Formula  Space group  Case  Theory  Remark  Result
Li2Al4NbVN8  P2_1, No. 4  -  DFT-r2SCAN  -  magnetic moment 0.0 μ_B/atom
Co-Cu-Al compound CoCuAl3  P4/nmm, No. 129  -  DFT-r2SCAN  -  largest site-resolved magnetic moment 0.58 Bohr magnetons; μ0M 0.00 T; magnitude of the spin polarisation P at the Fermi energy 0.00 %; energy gain of the FM state over the most stable alternative spin configuration -6 meV per magnetic atom
Tl3MoF6 (thallium molybdenum fluoride)  P2_1/c, No. 14  gap: HSE06, wavelength: 215, thickness: 500  r²SCAN+U with independent particles and HSE06's gap, where absorption reaches 1 per μm  by direct transitions alone, 0.27 eV above the indirect gap  optical absorption edge taken at α = 1 μm⁻¹ 3.03 eV
Ba2GeO4  P2_1/c, No. 14  -  DFT-r2SCAN  -  shear elastic modulus 34 GPa; elastic modulus (E) 87 GPa
spinel MnGa2O4  -  -  r²SCAN+U  -  maximum zone-center phonon frequency without the nonanalytic correction 705 cm-1; IR intensity ratio I_max/ΣI 61 %; integrated intensity of the strongest infrared band 2667 km/mol per formula unit; summed intensity of all IR-active modes per unit volume 58.05 km/mol per Å³; frequency ω of the phonon with the highest infrared intensity 386 cm-1
Zn4Al2Te5  I41/amd  -  DFT-HSE06  -  computed smallest direct band-gap energy Eg,dir 0.36 eV; computed band gap in the presence of spin-orbit coupling 0.35 eV
TiNb3Te3I5  Cm  -  r²SCAN+rVV10  -  magnetic moment 0.0 μ_B/atom
CdZr4N6 (cadmium zirconium nitride)  C2/m, No. 12  -  DFT-PBEsol  -  computed band-gap energy 0.9 eV
BaPbSe2 (barium lead selenide)  I4_1/amd, No. 141  carriers: both  DFT-HSE06  -  HSE06 electron effective mass along the lightest direction 0.22 m₀; effective mass m* of electrons along the axis of largest mass from the HSE06 hybrid functional 3.77 m₀; n-type DOS effective mass md* at the HSE06 level 1.41 m₀; assured conduction-band density of states effective mass at the HSE06 level 1.41 m₀; n-type Fermi surface complexity factor Nv*K* from HSE06 9.3; assured HSE06 conduction-band complexity factor 9.3
trigonal BaSi2  P-3m1, No. 164  spin-orbit: if heavy  DFT-r2SCAN  -  α²F-weighted log-average phonon energy from r2SCAN, including any correction for SOC 21.2 meV; clean-limit London penetration depth (r2SCAN, with any spin-orbit correction) 66 nm; clean-limit coherence length (r2SCAN, with any SOC correction) 5726 nm; λ × mean-squared phonon energy from r2SCAN (SOC correction included, if any) 254 meV²
LuCuO3  P63cm  -  r²SCAN+U+rVV10  -  density ρ 8.22 g/cc; E_hull (compound itself excluded from the hull) 89 meV atom⁻¹; density of states at the Fermi level 0.10 per eV per atom
Ag2Mg2CdTe4  C2/m  -  r²SCAN+rVV10  -  shear elastic modulus 19 GPa; elastic modulus (E) 49 GPa